First-principles data

Ta3Cr3N (space group Fd-3m) by DFT (r2SCAN) => ΔEf -0.4 eV atom⁻¹
La4YON4 (space group Cm), (31-2)-oriented surface by r2SCAN+rVV10 => surface formation energy 1.0 J m⁻²